DFT results

DFT (LDA) gives ordered Mg0.5Cd0.5Se (space group P-4m2) (biaxial ε∥ = -3.6%, (001) plane) an E_strain of 10.36 meV atom⁻¹ and a mean biaxial stress (tension positive) of -1.771 GPa.

DFT (r2SCAN) gives Sc3In2Al2N7 (space group R-3m) (biaxial ε∥ = +1%, (0001) plane) an E_strain of 3.434 meV atom⁻¹ and a mean biaxial stress (tension positive) of 4.981 GPa.

DFT (LDA) gives Ga2At3 (space group I41/amd) (+1.5% biaxial strain in (110), no Poisson relaxation) an E_strain of 2.640 meV atom⁻¹ and a mean biaxial stress (tension positive) of 0.782 GPa.

PET-OMAD-S+D3(BJ) (machine-learned potential) predicts that Ba2HfSe4 (space group I4/mmm) (biaxial ε∥ = +1%, (001) plane) has an E_strain of 2.277 meV atom⁻¹ and a mean biaxial stress (tension positive) of 1.213 GPa.

PET-OMat-S (machine-learned potential) gives ordered Mg0.5Zn0.5O (space group P-3m1) (-0.5% uniaxial deformation along [0001]) an E_strain of 0.209 meV atom⁻¹ and a uniaxial stress σ (positive in tension) of -1.324 GPa.

HISS gives Sn2Ge3C (space group P3m1) (biaxial ε∥ = -1.2%, (10-10) plane) an E_strain of 3.577 meV atom⁻¹ and a mean biaxial stress (tension positive) of -2.316 GPa.

DFT (r2SCAN) gives Sn2GeSi (space group P-4m2) (-1% biaxial strain in the (001) plane) an E_strain of 1.929 meV atom⁻¹ and a mean biaxial stress (tension positive) of -1.075 GPa.

PET-MAD-S 1.6 (machine-learned potential) predicts that CaCdZn2S4 (space group Amm2) (-0.75% uniaxial deformation along [100]) has an E_strain of 0.255 meV atom⁻¹ and a uniaxial stress σ (positive in tension) of -0.467 GPa.

r2SCAN+D3(BJ) predicts that MgSnO2 (space group I4mm) (biaxial ε∥ = +0.5%, (100) plane) has an E_strain of 0.149 meV atom⁻¹ and a mean biaxial stress (tension positive) of 0.282 GPa.

optB88-vdW predicts that SrAlGaB2O7 (space group R3) (+3% biaxial strain in the (0001) plane) has an E_strain of 14.70 meV atom⁻¹ and a mean biaxial stress (tension positive) of 5.320 GPa.

PET-OMat-S (machine-learned potential) predicts that LaCoH6 (space group R-3m) (biaxial ε∥ = -1%, (0001) plane) has an E_strain of 0.873 meV atom⁻¹ and a mean biaxial stress (tension positive) of -1.661 GPa.

SCAN+rVV10 predicts that Mg2PN3 (space group Cmc21) (-1% uniaxial strain along [001]) has an E_strain of 0.611 meV atom⁻¹ and a uniaxial stress σ (positive in tension) of -1.599 GPa.

DFT (r2SCAN) gives CuAu-type copper indium disulfide (biaxial ε∥ = +0.5%, (001) plane) an E_strain of 0.267 meV atom⁻¹ and a mean biaxial stress (tension positive) of 0.398 GPa.

MACE-MPA-0 (machine-learned potential) predicts that WC-type niobium mononitride (space group P-6m2) ([11-20], [0001] shear strain component = +1.2%) has an E_strain of 0.692 meV atom⁻¹ and a shear stress of 1.664 GPa.

WC predicts that MgCd3S3Se (space group P3m1) (biaxial ε∥ = +1.2%, (0001) plane) has an E_strain of 2.031 meV atom⁻¹ and a mean biaxial stress (tension positive) of 1.022 GPa.

DFT-PBEsol gives Ga4Al3PAs6 (space group R3m) (-1.5% uniaxial deformation along [0001]) an E_strain of 2.084 meV atom⁻¹ and a uniaxial stress σ (positive in tension) of -1.987 GPa.

DFT (LDA) predicts that Mg3N2 (space group P63/mmc) (-1.5% biaxial strain in the (0001) plane) has an E_strain of 5.759 meV atom⁻¹ and a mean biaxial stress (tension positive) of -4.939 GPa.

non-SCC DFTB (tight binding) predicts that 15R-carborundum (biaxial ε∥ = +1.6%, (11-20) plane) has an E_strain of 7.709 meV atom⁻¹ and a mean biaxial stress (tension positive) of 6.800 GPa.

SevenNet-l3i5 (machine-learned potential) gives KNaTl2I4 (space group P2/m) ([100] axis strained by +3%, remaining dimensions unchanged) an E_strain of 2.225 meV atom⁻¹ and a uniaxial stress σ (positive in tension) of 0.530 GPa.

PET-OMat-S+D3(BJ) (machine-learned potential) gives ordered Mg0.8Zn0.2O (space group I4/mmm) (biaxial ε∥ = +2.4%, (001) plane) an E_strain of 9.814 meV atom⁻¹ and a mean biaxial stress (tension positive) of 6.526 GPa.

r2SCAN+rVV10 gives GeZr2S3Se3 (space group P3m1) (biaxial ε∥ = +1.5%, (10-10) plane) an E_strain of 2.537 meV atom⁻¹ and a mean biaxial stress (tension positive) of 1.121 GPa.

MACE-MPA-0 (machine-learned potential) gives Sr2Li2CoO2S2 (space group I4/mmm) (+1.5% uniaxial strain along [001], other dimensions held) (remark: doubtful: it relaxed to a cell whose proportions differ from the given one's by over 8%) an E_strain of 1.151 meV atom⁻¹ and a uniaxial stress σ (positive in tension) of 1.498 GPa.

DFT (LDA) predicts that NaBrF2 (space group P63/mmc) (-0.5% uniaxial deformation along [0001]) has an E_strain of 0.075 meV atom⁻¹ and a uniaxial stress σ (positive in tension) of -0.273 GPa.

DFT-PBEsol gives Sc2InAl3N6 (space group P-3m1) (+1.6% biaxial strain in (0001), no Poisson relaxation) an E_strain of 8.663 meV atom⁻¹ and a mean biaxial stress (tension positive) of 8.662 GPa.